bare RuAl(110), surface Ru atom (bonded to 6 Al and 4 Ru, and to C of the adsorbate; 0.1 Å above the adsorbate-free surface's top heavy atom; one of 2 alike) beside intact adsorbed thiophene, coverage 1.00 per nm²
functional: PBEsol ΔSCF on r²SCAN+rVV10 geometries
remark: its lab check passed, but had no case like this; at best metastable, as a reacted form is lower
core-level Ru 3d5/2 binding-energy shift (relative to the substrate's own line): 0.14 eV